{"compound": "Fe2CoPt2Ni", "space_group": "P4mm", "method": "rVV10", "density of states within about 0.2 eV of the Fermi energy [states/eV per atom]": 1.059, "spin polarization around the Fermi energy [%]": -65.63, "maximum site-projected spin moment [Bohr magnetons]": 2.821}